Simulation summary

compound; system; theory; remark; ΔE_seg from a substitutional site in bulk MoSi2 (negative = attractive) [eV]
Ag substituting for Si at the (112)[1-10] symmetric tilt grain boundary in C11b MoSi2; substituting for Si 2.8 Å from the boundary plane, one solute atom per 0.82 nm²; DFT-r2SCAN; not checked against measurements; -0.42